First-principles data

We ran PBEsol+DMFT on WV3O8 (Immm) and found that its largest local d moment surviving at long times in the paramagnet is 1.909 Bohr magnetons and its maximum equal-time d-shell moment is 2.211 Bohr magnetons.
We ran PBEsol+DMFT on BaMn2NP (Cmcm) (at 2.5 GPa) (remark: not the ground state) and found that its largest local d moment surviving at long times in the paramagnet is 2.057 Bohr magnetons and its maximum equal-time d-shell moment is 2.751 Bohr magnetons.
We ran PBEsol+DMFT on Hf3NbC3N (Amm2) and found that its largest local d moment surviving at long times in the paramagnet is 0.023 Bohr magnetons, its maximum equal-time d-shell moment is 1.646 Bohr magnetons and its m*/m$_{band}$ is 1.027.
When intermetallic Mn$_{3}$Sn (Fm$\bar{3}$m) is calculated with PBEsol+DMFT (remark: not the ground state), the largest local d moment surviving at long times in the paramagnet is 3.677 Bohr magnetons and the maximum equal-time d-shell moment is 3.803 Bohr magnetons.
When vanadium silicide (VSi) (P2$_{1}$3) is calculated with PBEsol+DMFT, the largest local d moment surviving at long times in the paramagnet is 0.149 Bohr magnetons, the maximum equal-time d-shell moment is 1.869 Bohr magnetons and the m*/m$_{band}$ is 1.246.
When CoPd3Ni4 (I4/mmm) is calculated with PBEsol+DMFT, the largest local d moment surviving at long times in the paramagnet is 1.725 Bohr magnetons and the maximum equal-time d-shell moment is 1.924 Bohr magnetons.
We ran PBEsol+DMFT on scandium manganese chloride (ScMnCl$_{5}$) (C2/c) and found that its largest local d moment surviving at long times in the paramagnet is 4.828 Bohr magnetons and its maximum equal-time d-shell moment is 4.846 Bohr magnetons.
When intermetallic MgRh$_{4}$Al$_{3}$ (Cmmm) is calculated with PBEsol+DMFT, the largest local d moment surviving at long times in the paramagnet is 0.000 Bohr magnetons, the maximum equal-time d-shell moment is 1.088 Bohr magnetons and the m*/m$_{band}$ is 1.076.